First-principles data

compound  symmetry  system  method  result
BaMg4GeSi2  P4/mmm  -  mBEEF  electronic density of states near the Fermi level (within about 0.4 eV) 0.126 states/eV per atom
In2SnGeTe4  P2/m  -  HSE06 hybrid DFT  bulk modulus K 46 GPa
Ta2Nb2TiC5  R3m  Zr substituting for Nb (site 2 of 2), 1 in 8  r2SCAN meta-GGA  substitution energy E_sub -0.61 eV
orthorhombic Cs2Sb  Pnma, no. 62  neutral V_Sb defect (11-fold site), supercell size: 48 atoms  r²SCAN+rVV10  net spin magnetic moment per cell 0.996 μ_B